Task: estimate the r2SCAN ΔSCF on r2SCAN+rVV10 geometries result for a surface C atom (bonded to 3 H, and to O of the adsorbate; 1.4 Å above the adsorbate-free surface's top heavy atom) beside reacted O3 (turned into CH3O3 (with CH3 from the slab, on Si)) on α-cristobalite SiO2(101) with 4.9 Si-CH3 per nm² (coverage 0.61 per nm²) (remark: its lab check passed, but had no case like this; other products may be lower).
Answer: C 1s binding energy (referenced to the vacuum level of the adsorbate-free surface, calibrated to one measured line) 291.71 eV